Calculated properties

PtGaS(101) surface (P21/c, #14) | r2SCAN meta-GGA | WF: 5.46 eV
Y2Th2N3 (R-3m), (0001) surface | r2SCAN meta-GGA | WF: 4.14 eV
Lu3GaN (Pm-3m), (210) surface | r2SCAN meta-GGA | WF: 3.41 eV
Sc2Nb2VIn(110) surface (P4/mmm, #123) | GGA-PBEsol | WF: 4.09 eV
BaPt3Zn2 (P6/mmm), (10-11) surface | r2SCAN meta-GGA | WF: 3.97 eV
BaLaPd2O4 (P4/mmm), (103) surface | r2SCAN meta-GGA | WF: 3.22 eV
CsK8Br(01-18) surface (R-3m, #166) | r2SCAN meta-GGA | WF: 2.18 eV
Ba2Ru3O9(100) surface (I23, #197) | r2SCAN meta-GGA | WF: 3.02 eV
Nb6InSb(210) surface (Pm-3, #200) | r2SCAN meta-GGA | WF: 4.03 eV
Ta2WRe(010) surface (Cmmm, #65) | r2SCAN meta-GGA | WF: 4.89 eV
Ca2YC6 (C2/m), (112) surface | r2SCAN meta-GGA | WF: 2.78 eV
V2C (P42/mnm), (101) surface | r2SCAN meta-GGA | WF: 3.64 eV
Li6Pd5As (C2/m), (021) surface | r2SCAN meta-GGA | WF: 4.08 eV
Th2SBr2(0001) surface (R-3m, #166) | r2SCAN+rVV10 | WF: 3.42 eV
Mg5In2Ga(111) surface (I4/mcm, #140) | DFT-LDA | WF: 4.00 eV
Pd2Cu11Zn7(001) surface (I4/mmm, #139), another cut | r2SCAN meta-GGA | WF: 4.21 eV